DFT-PBEsol predicts that tetragonal intermetallic NbRhIr2 (P4/mmm) has an intrinsic resistivity at 300 K of 7.8 uOhm cm. DFT-r2SCAN predicts that rhombohedral Lu2Rh3Ge (lutetium rhodium germanide) (R-3m) has an intrinsic resistivity at 300 K of 30.0 uOhm cm. DFT-PBEsol predicts that ScIr2Ga4 (R-3m) has an intrinsic resistivity at 300 K of 22.6 uOhm cm. DFT-PBEsol gives BaCuGe (P-6m2) an intrinsic resistivity at 300 K of 43.0 uOhm cm. DFT-r2SCAN predicts that orthorhombic LaYGe2 (lanthanum yttrium germanide) (Amm2) has an intrinsic resistivity at 300 K of 59.7 uOhm cm. DFT-r2SCAN gives tetragonal intermetallic NiCu6Zn (P4/mmm) an intrinsic resistivity at 300 K of 4.1 uOhm cm. DFT-PBEsol predicts that hexagonal MoCoP (molybdenum cobalt phosphide) (P-62m) has an intrinsic resistivity at 300 K of 58.9 uOhm cm. DFT-r2SCAN predicts that trigonal InGeAlTe3 (P3m1) has an intrinsic resistivity at 300 K of 103.9 uOhm cm. DFT-r2SCAN predicts that Ta3ZrVN5 (P3m1) has an intrinsic resistivity at 300 K of 30.2 uOhm cm. DFT-PBEsol gives WMoC2 (P-6) an intrinsic resistivity at 300 K of 21.9 uOhm cm. DFT-PBEsol gives tetragonal intermetallic NbCu (P4/mmm) an intrinsic resistivity at 300 K of 12.9 uOhm cm. DFT-PBEsol predicts that rock salt TaC (-1.6% biaxial strain in the (110) plane) has an intrinsic resistivity at 300 K of 13.5 uOhm cm. In the lab, unstrained TaC (cubic face-centered, Fm-3m) shows a resistivity of 24 μΩ cm. DFT-PBEsol predicts that tetragonal ScGeTe (P4/nmm) has an intrinsic resistivity at 300 K of 25.9 uOhm cm. DFT-r2SCAN predicts that hexagonal intermetallic IrAl2 (P-62m) has an intrinsic resistivity at 300 K of 10.2 uOhm cm. DFT-PBEsol gives monoclinic Ta2NbCN2 (Cm) an intrinsic resistivity at 300 K of 21.2 uOhm cm. DFT-r2SCAN gives hexagonal intermetallic ScZn3 (P63/mmc) (on the lattice of TiZn3) an intrinsic resistivity at 300 K of 16.7 uOhm cm. DFT-PBEsol gives Y2In3Al3 (Pmmm) an intrinsic resistivity at 300 K of 12.1 uOhm cm. DFT-r2SCAN predicts that tetragonal Y2S (yttrium sulfide) (P4/nmm) has an intrinsic resistivity at 300 K of 57.6 uOhm cm. DFT-r2SCAN gives tetragonal La2Sc2Ge2N (I4/mmm) an intrinsic resistivity at 300 K of 171.8 uOhm cm. DFT-PBEsol predicts that tetragonal NbAsP (P4/nmm) has an intrinsic resistivity at 300 K of 36.8 uOhm cm. DFT-PBEsol gives CaCuGeH (P4/nmm) an intrinsic resistivity at 300 K of 38.3 uOhm cm. DFT-PBEsol predicts that tetragonal intermetallic ZrV (P4/nmm) has an intrinsic resistivity at 300 K of 42.1 uOhm cm. DFT-r2SCAN predicts that orthorhombic intermetallic Y2NiCu (Amm2) (on the lattice of La2NiCu) has an intrinsic resistivity at 300 K of 40.5 uOhm cm. DFT-r2SCAN gives orthorhombic PtNiSi2 (platinum nickel silicide) (Pmc21) (on the lattice of CoNiSi2) an intrinsic resistivity at 300 K of 14.7 uOhm cm. DFT-PBEsol gives tetragonal intermetallic LaCoAl6 (P4/mmm) an intrinsic resistivity at 300 K of 18.9 uOhm cm. DFT-PBEsol gives tetragonal intermetallic TiTaWRu (P4mm) an intrinsic resistivity at 300 K of 10.0 uOhm cm. DFT-r2SCAN gives orthorhombic intermetallic TiRu2AgAl2 (Cmmm) (on the lattice of TiRu2RhAl2) an intrinsic resistivity at 300 K of 18.0 uOhm cm. DFT-PBEsol predicts that orthorhombic La3SnN (lanthanum tin nitride) (Imm2) has an intrinsic resistivity at 300 K of 113.5 uOhm cm. DFT-PBEsol gives tetragonal SrCu2Ge2 (strontium copper germanide) (I4/mmm) an intrinsic resistivity at 300 K of 10.9 uOhm cm. DFT-PBEsol gives orthorhombic intermetallic ZrRh (Cmcm) an intrinsic resistivity at 300 K of 27.9 uOhm cm. DFT-r2SCAN gives BaAg2PtAu (I4mm) an intrinsic resistivity at 300 K of 14.6 uOhm cm. DFT-r2SCAN gives orthorhombic intermetallic SrMgZnAl2 (Imm2) an intrinsic resistivity at 300 K of 12.2 uOhm cm.